the reaction SiH4* + F* → SiH3* + HF* on Mo(321) precovered with 10.8 F per nm², 1.11 nm² cell by rev-vdW-DF2 (remark: this method missed its lab check on clean surfaces' barriers; the layer rearranges into a higher form than its reference, and a lower one may exist; an adsorbed state may be short-lived; it may split as it lands) -> Ea relative to separately adsorbed reactants 1.50 eV
reaction Ru(Me-amd)2(CO)2* + H* → Ru(Me-amd)(CO)2* + HMe-amd* on Ru(0001) precovered with 5.0 H per nm², 1.59 nm² cell, HMe-amd: N,N'-dimethylacetamidine, Me-amd: N,N'-dimethylacetamidinate by RPBE//rev-vdW-DF2 (remark: the barrier may be far too high, as the path may not begin at the reactant's lowest pose; the saddle has no imaginary mode on a rigid slab; the search may have missed a lower arrangement of the layer; the barrier may be too low, as DFT didn't follow the whole path; DFT didn't follow the whole path) -> Ea relative to separately adsorbed reactants 0.93 eV
elementary step CH2CCH* + O* → CHCCH* + OH* on Rh(100) by rev-vdW-DF2 (remark: this method missed its lab check) -> Ea relative to separately adsorbed reactants 1.05 eV
elementary step cyclo[CCCH2CH2CHCHCH2CH2]* + O* -> cyclo[CCCH2CH2CCHCH2CH2]* + OH* on the Ir(100) surface by RPBE//rev-vdW-DF2 -> Ea relative to separately adsorbed reactants 1.09 eV